Crystal; System; Method; Remark; Bulk stress σxx at the same strain (x along the 5.26 Å in-plane cell edge, tension positive) [GPa]; Transverse in-plane stress in an equally strained bulk crystal (⊥ to the cell's 5.26 Å side, tension taken as positive) [GPa]; Unsigned in-plane shear stress of the strain-matched bulk in the direction of the 5.26 Å cell edge [GPa]; in-plane surface stress τ in the direction of the 5.26 Å cell vector (positive in tension) [N/m]; Surface stress ⊥ 5.26 Å cell edge (+ tensile, − compressive) [N/m]; Absolute value of the shear surface stress τxy with x parallel to the 5.26 Å lattice vector [N/m]
slab model of the monoclinic Hf0.5Zr0.5O2 (011) surface (P21/c, free-standing, 8 cation layers); alternating Hf and Zr planes, +3% biaxial strain, clean surfaces; r2SCAN+rVV10; not checked against measurements; 9.28; 8.43; 1.05; -2.82; 0.94; 0.61